First-principles data

aqueous Si(GeH3)(OH)2-H, before any attack on the bond shown by the dash by B3LYP-D4/C-PCM -> Si–H distance to the leaving group 1.477 Å
first transition state in the aqueous oxidation of the Si-H bond of Si(NH2)3-H (a cluster model of hydrogen-rich nitride or polysilazane) by H2O2, 3 further explicit waters, etchant at 1 mol/L, multistep oxidation; at this point: Si-O forms by B3LYP-D4/C-PCM (remark: the vibrations don't confirm a saddle) -> Si–H distance to the leaving group 1.471 Å, imaginary frequency (absolute value) 29 cm^-1, bond-forming Si–O distance 2.902 Å, attack angle relative to the bond to the leaving group 69 °
gaseous SiH2ClBr⁺, doublet, cation of: bromochlorosilane by ωB97X-D3(BJ) -> Si–H distance (center to ligand) 1.463 Å, d(Si–Cl) 2.054 Å, d(Si–Br) 2.283 Å, angle between the Si–Br and Si–Cl bonds 81 °, angle between the Si–Br and Si–H bonds 110 °, angle between the Si–Cl and Si–H bonds 114 °
transition state in the aqueous cleavage of the Si-H bond of SiH(SiH3)2-H (a cluster model of silicon) by HF with H3O⁺, 3 further explicit waters, etchant at 1 mol/L, its parts already together, direct path with no adduct; at this point: Si-F forms, Si-H breaks and 3 H transfers by B3LYP-D4/C-PCM -> Si–H distance to the leaving group 1.723 Å, imaginary frequency (absolute value) 866 cm^-1, bond-forming Si–F distance 1.812 Å, attack angle relative to the bond to the leaving group 179 °
gas-phase reaction Si(CH3)2(N(CH3)2)2 + SiH(NH2)3 → SiH(CH3)2(N(CH3)2) + Si(NH2)3(N(CH3)2), second reactant: a molecular model of a hydride on nitride; surface modeled: silicon nitride by ωB97X-D3(BJ) -> new Si–H bond length in the first product 1.49 Å, Mayer bond order of the first product's new silicon–hydrogen bond 0.94, Hirshfeld stockholder charge on the first product's silicon atom 0.39 e, newly formed Si–N bond distance in product 2 1.72 Å, second-product Mayer bond order for the newly created Si–N bond 1.11, Hirshfeld charge at the Si center of the second product 0.47 e
gaseous SiH2Et⁻, singlet, anion of: ethyldihydridosilicon by ωB97X-D3(BJ) -> Si–H distance (center to ligand) 1.545 Å, Si–C distance (center to ligand) 1.956 Å, angle between the Si–C and Si–H bonds 97 °, bond angle ∠(H–Si–H) 95 °
gaseous SiHCl3⁺, doublet, cation of: trichlorosilane (TCS) by ωB97X-D3(BJ) -> d(Si–H) 1.458 Å, shortest center-to-ligand Si-Cl distance 1.962 Å, maximum Si–Cl distance (central atom to ligand) 2.088 Å, min ∠Cl-Si-Cl 78 °, largest angle subtended at Si by two Cl atoms 114 °, smallest angle between Si–Cl and Si–H bonds at the same Si atom 112 °
second transition state in the aqueous oxidation of the Si-H bond of Si(GeH3)2(OH)-H (a cluster model of SiGe) by H2O2, 3 further explicit waters, etchant at 1 mol/L, multistep oxidation; at this point: H-O forms, Si-H breaks, O-O breaks and H transfer by B3LYP-D4/C-PCM -> Si–H distance to the leaving group 1.549 Å, imaginary frequency (absolute value) 538 cm^-1
gaseous SiH2(NH2)2, name: diaminosilane by ωB97X-D3(BJ) -> Si–H distance (center to ligand) 1.490 Å, Si–N distance (center to ligand) 1.714 Å, bond angle ∠(H–Si–H) 108 °, smallest angle between Si–H and Si–N bonds at the same Si atom 104 °, max. bond angle H-Si-N 117 °, bond angle ∠(N–Si–N) 109 °
gaseous SiH2(iBu)⁻, singlet, anion of: dihydrido(isobutyl)silicon by ωB97X-D3(BJ) -> Si–H distance (center to ligand) 1.542 Å, Si–C distance (center to ligand) 1.959 Å, smallest angle between Si–C and Si–H bonds at the same Si atom 97 °, max. bond angle C-Si-H 99 °, bond angle ∠(H–Si–H) 95 °
the gas-phase addition OsO4 + SiH4 → OsH(O)3(SiH3O) by ωB97X-D3(BJ) (remark: a species has a lower, rearranged form) -> Si···H separation in the product after cleavage of this bond 2.77 Å, residual Si···H Mayer bond order in the product after cleavage of that bond 0.00, Os–H internuclear separation for the product's new bond 1.63 Å, Mayer bond order of the new Os-H bond in the product 0.87, Si–O internuclear separation for the product's new bond 1.65 Å, Mayer bond order of the new Si-O bond in the product 1.07
gaseous SiHMe(OEt)2, name: diethoxy(methyl)silane (DEMS) by ωB97X-D3(BJ) -> Si–H distance (center to ligand) 1.485 Å, Si–C distance (center to ligand) 1.856 Å, Si–O distance (center to ligand) 1.646 Å, angle between the Si–C and Si–H bonds 113 °, smallest angle between Si–C and Si–O bonds at the same Si atom 106 °, max. bond angle C-Si-O 112 °
oxidative addition (OA) saddle point of the gas-phase reaction RhCl(PF3) + SiH2Cl2 → RhH(SiHCl2)Cl(PF3), 2-step triplet route, step 2 by ωB97X-D3(BJ) -> d(Si–H) for the bond broken by the reaction 3.52 Å, MBO of the Si–H bond that breaks in the reaction 0.00, Rh–Si separation for the bond created by the reaction 2.27 Å, MBO(Rh–Si) for the bond formed during the reaction 0.99, Rh–H separation for the bond created by the reaction 1.67 Å, MBO(Rh–H) for the bond formed during the reaction 0.84
gaseous SiH2(NCO)⁻, singlet, anion of: dihydrido(isocyanato)silicon by ωB97X-D3(BJ) -> Si–H distance (center to ligand) 1.535 Å, d(Si–N) 1.848 Å, bond angle ∠(H–Si–H) 94 °, angle between the Si–H and Si–N bonds 96 °
third transition state in the aqueous cleavage of the Si-H bond of Si(SiH3)(OH)2-H (a cluster model of silicon) by F⁻, 3 further explicit waters, etchant at 1 mol/L, associative path; at this point: H transfer by B3LYP-D4/C-PCM -> Si–H distance to the leaving group 4.184 Å, imaginary frequency (absolute value) 282 cm^-1
second intermediate in the aqueous cleavage of the Si-H bond of Si-H at a corner of a ten-atom cage cut from silicon and capped with H, as on a (111) face (a cluster model of silicon) by F⁻, 3 further explicit waters, etchant at 1 mol/L, associative path; at this point: with the bond broken and a new group on the center by B3LYP-D4/C-PCM -> Si–H distance to the leaving group 3.132 Å, interatomic distance between Si and F in the new bond 1.658 Å, angle subtended at the central atom by the added group and the leaving group 112 °
gaseous SiH3Cl by PBE0-D3(BJ) -> central-atom-to-ligand Si-H distance 1.480 Å, central-atom-to-ligand Si-Cl distance 2.055 Å, IAO net atomic charge on the central silicon atom 0.70 e, net Bader charge on the Si center 2.76 e
ligand redistribution SiCl4(g) + SiH(CH3)3(g) → SiHCl3(g) + SiCl(CH3)3(g) by ωB97X-D3(BJ) -> new Si–H bond length in the first product 1.47 Å, Mayer bond order of the first product's new silicon–hydrogen bond 0.94, Hirshfeld stockholder charge on the first product's silicon atom 0.35 e, newly formed Si–Cl bond distance in product 2 2.08 Å, second-product Mayer bond order for the newly created Si–Cl bond 1.09, Hirshfeld charge at the Si center of the second product 0.39 e
third transition state in the aqueous cleavage of the Si-H bond of Si(GeH3)3-H (a cluster model of SiGe) by OH⁻, 3 further explicit waters, etchant at 1 mol/L, associative path; at this point: H transfer by B3LYP-D4/C-PCM -> Si–H distance to the leaving group 3.400 Å, imaginary frequency (absolute value) 1077 cm^-1
SiH3N(CH3)2 + AlCl3 → SiH2ClN(CH3)2 + AlHCl2 TS (ligand exchange, gas phase), singlet-state reaction by ωB97X-D3(BJ) -> length of the breaking Si–H bond 1.77 Å, Mayer bond order of the breaking Si–H bond 0.39, length of the breaking Al–Cl bond 2.19 Å, Mayer bond order of the breaking Al–Cl bond 0.81, r(Si–Cl) for the bond being formed 2.48 Å, Mayer bond order of the incipient Si···Cl bond 0.48
the gas-phase ligand exchange SiHCl3 + Si2H6 → SiH2Cl2 + SiH3SiH2Cl by ωB97X-D3(BJ) -> new Si–H bond length in the first product 1.47 Å, Mayer bond order of the first product's new silicon–hydrogen bond 0.94, Hirshfeld stockholder charge on the first product's silicon atom 0.35 e, newly formed Si–Cl bond distance in product 2 2.06 Å, second-product Mayer bond order for the newly created Si–Cl bond 1.11, Hirshfeld (stockholder) charge on the reaction-centre Si of the second product 0.25 e
fourth intermediate in the aqueous cleavage of the Si-H bond of Si(SiH3)(NH2)(OH)-H (a cluster model of silicon with nitrogen) by F⁻, 3 further explicit waters, etchant at 1 mol/L, associative path; at this point: with the bond broken and a new group on the center by B3LYP-D4/C-PCM -> Si–H distance to the leaving group 3.724 Å, interatomic distance between Si and F in the new bond 1.735 Å, angle subtended at the central atom by the added group and the leaving group 124 °
intermediate in the aqueous cleavage of the Si-H bond of Si(BH3⁻)(SiH3)(OH)-H (a cluster model of silicon with boron) by F⁻, 3 further explicit waters, etchant at 1 mol/L, associative path; at this point: adduct by B3LYP-D4/C-PCM (remark: continuum solvation is poor at so high a charge) -> Si–H distance to the leaving group 1.631 Å, interatomic distance between Si and F in the new bond 1.881 Å, angle subtended at the central atom by the added group and the leaving group 166 °
Si(OSiH3)(SiH3)(OH)–H molecule in an aqueous medium, dash indicates the target bond, before onset of attack by B3LYP-D4/C-PCM -> Si–H distance to the leaving group 1.478 Å